Simulation summary

We ran r2SCAN+rVV10 on the P21/c monoclinic phase of ZrO2 with Ga dopants at 12.5% of cation sites and charge-neutralizing O vacancies at 3.12% of sites (coherent with the (001) plane of the polar phase at 0% biaxial strain, in its own most stable orientation, one SQS supercell (Zr28Ga4O62)) (remark: not checked against measurements) and found that its mean static dielectric constant at fixed strain is 19.8, its static permittivity normal to the film at fixed strain, with its long axis along the film's normal and its twofold axis in the film's plane is 16.8, its mean electronic dielectric constant is 4.80, its smallest principal component of the clamped static dielectric tensor is 16.6, its intermediate principal static dielectric constant at constant strain is 20.8 and its highest principal static k value at fixed strain is 22.1.

We ran scalar-relativistic r2SCAN on an isolated pair of neutral B and Cr atoms (lowest electronic state found, the interaction energy over the bare nuclei's repulsion) (remark: not checked against measurements) and found that its screening function Φ(R = 0.8 Å) is 0.0243, its screening function Φ(R = 0.9 Å) is 0.0155, its screening function Φ(R = 1 Å) is 0.00992, its screening function Φ(R = 1.1 Å) is 0.00630, its screening function Φ(R = 1.2 Å) is 0.00386 and its screening function Φ(R = 1.3 Å) is 0.00213.

We ran PBE0-D3(BJ)//ωB97X-D3(BJ) on the gas-phase addition RuO4 + SiH4 → RuH(O)3(SiH3O) (remark: not checked against measurements; a species has a lower, rearranged form) and found that its heat of reaction ΔH at 298 K is 16.0 kJ mol⁻¹.

We ran ωB97M-V//ωB97X-D3(BJ) on gaseous Al(iPr)Cl (name: chloro(isopropyl)aluminium) (remark: not checked against measurements) and found that its vertical ionization energy is 7.40 eV, its vertical electron affinity EA_v is 1.22 eV, its adiabatic electron affinity (AEA) is 1.63 eV and its negative-ion vertical detachment energy is 1.90 eV.